Calculations on the recoil ejection of Zr from the surface of m-ZrO2(001) (bare, reconstructed) (T = 0 K, cell area A = 1.07 nm², outward recoil ⊥ surface, Zr bound to 5 substrate O atoms, height −0.92 Å relative to the topmost atom) with r2SCAN+rVV10 on r2SCAN geometries (remark: not checked against measurements; the free atom's calculated spin isn't the real one's) yield an energy cost of removing a neutral zirconium atom with all atomic positions fixed of 22.49 eV.

Calculations on the recoil ejection of I from the surface of H/Si(111) (initially one H atop each surface Si) with 7.8 × 10¹⁴ cm⁻² of the H replaced by I (momentum imparted along the outward normal to the topmost atom, I, held to the surface by 1 I-Si bond, 1.15 nm² surface cell at 0 K) with PBEsol on r2SCAN geometries (remark: the same calculation in r2SCAN missed its lab check on differences between elements' cohesive energies) yield an energy cost of removing a neutral iodine atom with all atomic positions fixed of 2.78 eV.

With PBEsol on r2SCAN geometries, we obtain for the recoil ejection of Cl from the surface of clean Al(111) surface after addition of 14.5 Cl/nm² (momentum imparted along the outward normal to the topmost atom, Cl, held to the surface by 1 Cl-Al bond, 0.83 nm² surface cell at 0 K) (remark: the same calculation in r2SCAN missed its lab check on differences between elements' cohesive energies) an energy cost of removing a neutral chlorine atom with all atomic positions fixed of 5.10 eV.

With HSE06 on r2SCAN geometries, we obtain for the recoil ejection of H from the surface of H-passivated Ge(111) (one H per top-layer Ge) (momentum imparted along the outward normal to the topmost atom, H, held to the surface by 1 H-Ge bond, 1.25 nm² surface cell at 0 K) (remark: the same calculation in r2SCAN missed its lab check on differences between elements' cohesive energies) an energy cost of removing a neutral hydrogen atom with all atomic positions fixed of 3.15 eV.